Computed values

* monoclinic Ba3Y4Te8 in C2/m, no. 12: r2SCAN+rVV10 distance between the nearest yttrium and tellurium atoms 3.06 Å, distance between the nearest barium and tellurium atoms 3.25 Å
* orthorhombic Ag2Nb3AsS6 in Amm2, no. 38: r2SCAN distance between the nearest niobium and sulfur atoms 2.46 Å, distance between the nearest arsenic and sulfur atoms 2.52 Å, distance between the nearest silver and sulfur atoms 2.56 Å
* C14 ZrOs2: r2SCAN shortest Os–Os distance 2.51 Å, distance between the nearest zirconium and osmium atoms 3.04 Å
* monoclinic RbLiTlCl3 in P21/m, no. 11: r2SCAN+rVV10 distance between the nearest lithium and chlorine atoms 2.29 Å, distance between the nearest thallium and chlorine atoms 2.93 Å, distance between the nearest rubidium and chlorine atoms 3.21 Å
* Sr3La4O9 in R3: r2SCAN distance between the nearest lanthanum and oxygen atoms 2.30 Å, distance between the nearest strontium and oxygen atoms 2.44 Å
* orthorhombic BiPd3O6 in Cmmm, no. 65: r2SCAN distance between the nearest palladium and oxygen atoms 1.99 Å, distance between the nearest bismuth and oxygen atoms 2.38 Å
* Ti3Ta2NbC6 in C2/m: r2SCAN distance between the nearest titanium and carbon atoms 2.18 Å, distance between the nearest tantalum and carbon atoms 2.21 Å, distance between the nearest niobium and carbon atoms 2.22 Å
* NiTi2(PO4)3 in R-3c: r2SCAN+U distance between the nearest phosphorus and oxygen atoms 1.52 Å, distance between the nearest titanium and oxygen atoms 1.91 Å, distance between the nearest nickel and oxygen atoms 2.14 Å
* orthorhombic Cu2CoGeSe4 in Pmn21, no. 31: r2SCAN distance between the nearest cobalt and selenium atoms 2.38 Å, distance between the nearest copper and selenium atoms 2.39 Å, distance between the nearest germanium and selenium atoms 2.39 Å
* tetragonal Ba2Ca2Sb2F in I4/mmm, no. 139: r2SCAN+rVV10 distance between the nearest calcium and fluorine atoms 2.43 Å, distance between the nearest barium and fluorine atoms 3.25 Å, distance between the nearest calcium and antimony atoms 3.26 Å
* hexagonal NaInSn in P63mc, no. 186: r2SCAN distance between the nearest indium and tin atoms 2.94 Å, distance between the nearest sodium and indium atoms 3.19 Å
* monoclinic TlAgRe2O8 in C2/m, no. 12: r2SCAN+rVV10 distance between the nearest rhenium and oxygen atoms 1.73 Å, distance between the nearest silver and oxygen atoms 2.42 Å, distance between the nearest thallium and oxygen atoms 2.76 Å
* BaHgO2 in P6322: r2SCAN distance between the nearest mercury and oxygen atoms 1.98 Å, distance between the nearest barium and oxygen atoms 2.66 Å
* triclinic Li6CuB4O10 in P1, no. 1: r2SCAN distance between the nearest boron and oxygen atoms 1.34 Å, distance between the nearest lithium and oxygen atoms 1.85 Å, distance between the nearest copper and oxygen atoms 1.89 Å
* monoclinic K3YSc2S6 in C2/m, no. 12: r2SCAN distance between the nearest scandium and sulfur atoms 2.63 Å, distance between the nearest yttrium and sulfur atoms 2.74 Å, distance between the nearest potassium and sulfur atoms 3.10 Å
* Sc2MoRh5B2 in P4/mbm: r2SCAN distance between the nearest rhodium and boron atoms 2.17 Å, distance between the nearest molybdenum and rhodium atoms 2.68 Å, distance between the nearest scandium and boron atoms 2.70 Å
* CsRb3Au6S5 in P31m: r2SCAN+rVV10 distance between the nearest gold and sulfur atoms 2.32 Å, distance between the nearest rubidium and sulfur atoms 3.33 Å, distance between the nearest cesium and sulfur atoms 3.55 Å
* tetragonal Pt12In3Al in P4/mmm, no. 123: r2SCAN distance between the nearest platinum and aluminum atoms 2.73 Å, shortest Pt–Pt distance 2.73 Å, distance between the nearest platinum and indium atoms 2.82 Å
* cubic Sc2RhAl in Fm-3m, no. 225: r2SCAN distance between the nearest scandium and aluminum atoms 2.86 Å, distance between the nearest scandium and rhodium atoms 2.86 Å
* Li3BiS3 in R-3: r2SCAN distance between the nearest lithium and sulfur atoms 2.45 Å, distance between the nearest bismuth and sulfur atoms 2.74 Å
* orthorhombic LiCe2N3 in Immm, no. 71: r2SCAN distance between the nearest lithium and nitrogen atoms 2.23 Å, distance between the nearest cerium and nitrogen atoms 2.30 Å
* tetragonal MoRh4 in I4/m, no. 87: r2SCAN shortest Rh–Rh distance 2.67 Å, distance between the nearest molybdenum and rhodium atoms 2.69 Å
* tetragonal Sc4FeCo in P4/mmm, no. 123: r2SCAN distance between the nearest scandium and cobalt atoms 2.72 Å, distance between the nearest scandium and iron atoms 2.73 Å
* monoclinic Ag2ZnP2S6 in C2/c, no. 15: r2SCAN+rVV10 distance between the nearest phosphorus and sulfur atoms 2.01 Å, distance between the nearest zinc and sulfur atoms 2.39 Å, distance between the nearest silver and sulfur atoms 2.47 Å
* tetragonal HfTiGa2 in P4/mmm, no. 123: r2SCAN distance between the nearest hafnium and gallium atoms 2.87 Å, distance between the nearest titanium and gallium atoms 2.87 Å
* orthorhombic CaPtGaSn in Cmc21, no. 36: r2SCAN distance between the nearest platinum and gallium atoms 2.63 Å, distance between the nearest platinum and tin atoms 2.72 Å, distance between the nearest calcium and platinum atoms 3.02 Å
* orthorhombic Ba2PtAu in Amm2, no. 38: r2SCAN distance between the nearest platinum and gold atoms 3.00 Å, distance between the nearest barium and platinum atoms 3.33 Å, distance between the nearest barium and gold atoms 3.34 Å
* trigonal Sr3CeFe2O9 in P-3m1, no. 164: r2SCAN+U distance between the nearest iron and oxygen atoms 1.90 Å, distance between the nearest cerium and oxygen atoms 2.18 Å, distance between the nearest strontium and oxygen atoms 2.65 Å
* Pb(PF6)2 in P-4m2: r2SCAN+rVV10 distance between the nearest phosphorus and fluorine atoms 1.55 Å, distance between the nearest lead and fluorine atoms 2.67 Å
* monoclinic tungsten ditelluride in C2/m, no. 12: r2SCAN+rVV10 distance between the nearest tungsten and tellurium atoms 2.71 Å
* orthorhombic magnesium tungstate in Pbcn, no. 60: r2SCAN distance between the nearest tungsten and oxygen atoms 1.81 Å, distance between the nearest magnesium and oxygen atoms 2.06 Å
* Pd2AgGe4 in R-3m: r2SCAN distance between the nearest palladium and germanium atoms 2.52 Å, distance between the nearest palladium and silver atoms 2.74 Å